Calculated properties

## zinc germanium arsenide (11-20) surface (space group R3m, rhombohedral), slab thickness = 4.0 Å
DFT-PBEsol results
surface energy per unit area: 0.49 J/m²

## palladium diselenide (111) surface (space group Pa-3, cubic), slab thickness = 3.6 Å
DFT-r2SCAN results
remark: doubtful: it includes the strain energy of another functional's geometry
surface energy per unit area: 0.68 J/m²

## RuNiAl<sub>2</sub> (110) surface (space group P4/mmm, tetragonal), slab thickness = 8.4 Å
DFT (LDA) results
remark: doubtful: it includes the strain energy of another functional's geometry
surface energy per unit area: 2.46 J/m²

## cubic zirconium oxysulfide (001) surface, slab thickness = 11.4 Å
RPBE results
remark: doubtful: it includes the strain energy of another functional's geometry
surface energy per unit area: 1.45 J/m²

## TiV<sub>3</sub>Al<sub>2</sub>C<sub>2</sub> (11-20) surface (space group P3m1, trigonal), slab thickness = 4.4 Å
revPBE results
remark: doubtful: it includes the strain energy of another functional's geometry
surface energy per unit area: 2.61 J/m²

## L11 NiCu (10-10) surface, slab thickness = 5.0 Å
PET-OMat-S (machine-learned potential) results
surface energy per unit area: 2.07 J/m²

## θ-Al<sub>2</sub>Cu (101) surface, slab thickness = 5.6 Å
PET-MAD-S 1.6 (machine-learned potential) results
surface energy per unit area: 1.23 J/m²

## GaAlP<sub>2</sub> (11-20) surface (space group P3m1, trigonal), slab thickness = 3.8 Å
DFT (LDA) results
remark: doubtful: it includes the strain energy of another functional's geometry
surface energy per unit area: 0.82 J/m²

## PtIn2 (space group Fm-3m), (110) surface, 9.0 Å film
DFT-PBEsol results
surface energy per unit area: 1.00 J/m²

## anatase-type zirconia (110) surface, slab thickness = 4.2 Å
RPBE results
remark: doubtful: it includes the strain energy of another functional's geometry
surface energy per unit area: 1.48 J/m²
experiment: ZrO2 (monoclinic, P21/c): mean surface energy = 1.9 J/m² (surface enthalpy, derived from calorimetric data)

## half-Heusler TiPtGe (110) surface (space group F-43m, cubic), slab thickness = 8.5 Å
PET-OMAD-S (machine-learned potential) results
surface energy per unit area: 2.01 J/m²

## PdNiGe (001) surface (space group P4/nmm, tetragonal), slab thickness = 6.3 Å
WC results
remark: doubtful: it includes the strain energy of another functional's geometry
surface energy per unit area: 1.36 J/m²

## lithium bismuthate (11-20) surface (space group R-3c, rhombohedral), slab thickness = 5.4 Å
DFT-PBEsol results
surface energy per unit area: 1.04 J/m²

## FeCo<sub>2</sub> (11-20) surface (space group P-6m2, hexagonal), slab thickness = 7.3 Å
DFT-r2SCAN results
remark: doubtful: it includes the strain energy of another functional's geometry
surface energy per unit area: 1.76 J/m²

## HfZrN<sub>2</sub> (010) surface (space group C2/m, monoclinic), slab thickness = 4.8 Å
SevenNet-l3i5 (machine-learned potential) results
surface energy per unit area: 2.18 J/m²

## beta-cobalt aluminide (110) surface, slab thickness = 5.9 Å
WC results
remark: doubtful: it includes the strain energy of another functional's geometry
surface energy per unit area: 2.40 J/m²

## TaP<sub>4</sub> (101) surface (space group P4/mmm, tetragonal), slab thickness = 10.8 Å
DFT-r2SCAN results
remark: doubtful: it includes the strain energy of another functional's geometry
surface energy per unit area: 0.78 J/m²

## InB2Sb3 (space group Imm2), (100) surface, 7.9 Å film
DFT-PBE results
surface energy per unit area: 0.49 J/m²

## VMnSi<sub>4</sub> (100) surface (space group C2/m, monoclinic), slab thickness = 15.1 Å
DFT (LDA) results
remark: doubtful: it includes the strain energy of another functional's geometry
surface energy per unit area: 2.48 J/m²

## InGaAlSb<sub>3</sub> (010) surface (space group Imm2, orthorhombic), slab thickness = 6.7 Å
MACE-MPA-0 (machine-learned potential) results
surface energy per unit area: 0.43 J/m²

## Si2CGe (space group R3m), (11-20) surface, 3.4 Å film
DFT (LDA) results
surface energy per unit area: 0.77 J/m²

## Fe<sub>4</sub>Ni (110) surface (space group I4/m, tetragonal), slab thickness = 8.8 Å
EAM (force field) results
surface energy per unit area: 1.78 J/m²

## IrGa<sub>3</sub> (100) surface (space group P4<sub>2</sub>/mnm, tetragonal), slab thickness = 13.0 Å
PET-OMat-S (machine-learned potential) results
surface energy per unit area: 1.31 J/m²

## orthorhombic nickel monosilicide (001) surface (space group Pnma, orthorhombic), slab thickness = 11.0 Å
DFT-PBEsol results
surface energy per unit area: 2.11 J/m²

## cuprous oxide (111) surface (space group Pn-3m, cubic), slab thickness = 7.5 Å
DFT-PBEsol results
remark: doubtful: it includes the strain energy of another functional's geometry
surface energy per unit area: 0.94 J/m²

## Ti<sub>2</sub>CN (10-10) surface (space group R-3m, rhombohedral), slab thickness = 4.3 Å
DFT-PBEsol results
surface energy per unit area: 3.63 J/m²

## β1-NiZn (space group P4/mmm), (110) surface, 9.4 Å film
DFT (LDA) results
remark: doubtful: it includes the strain energy of another functional's geometry
surface energy per unit area: 2.51 J/m²

## W2MoSi6 (space group C222), (001) surface, 6.6 Å film
DFT-r2SCAN results
remark: doubtful: it includes the strain energy of another functional's geometry
surface energy per unit area: 2.21 J/m²

## HfZrTiN<sub>3</sub> (010) surface (space group Imm2, orthorhombic), slab thickness = 6.7 Å
DFT-PBEsol results
surface energy per unit area: 1.58 J/m²

## BiPd (10-10) surface (space group P6<sub>3</sub>/mmc, hexagonal), slab thickness = 14.7 Å
DFT-PBEsol results
surface energy per unit area: 0.81 J/m²

## CuBiOTe (100) surface (space group P4/nmm, tetragonal), slab thickness = 6.1 Å
DFT-r2SCAN results
remark: doubtful: it includes the strain energy of another functional's geometry
surface energy per unit area: 0.45 J/m²

## lithium thiophosphate (100) surface (space group I-42m, tetragonal), slab thickness = 8.3 Å
PET-MAD-S 1.6 (machine-learned potential) results
surface energy per unit area: 0.55 J/m²